First-principles data

Crystal, Space group, System, Functional, Remark, Result
NaTl-type CdLi, -, -, DFT (PBEsol), -, calculated E_gap 0.00 eV
AlO3Sc, "R3, #146", "R3 ordered phase, 50% dissimilar pairs", HSEsol, doubtful: it includes the strain energy of another functional's geometry, E − E(R3c ordering) 40.23 meV atom⁻¹
Ba3HfTi2O9, P4/mmm, +4.5% shear strain between [100] and [001], HSE06 hybrid DFT, -, calculated E_gap 3.07 eV
Be2CaN2, "P-3m1, #164", -, DFT-LDA, -, m_h* (harmonic average over directions) 0.559 m_e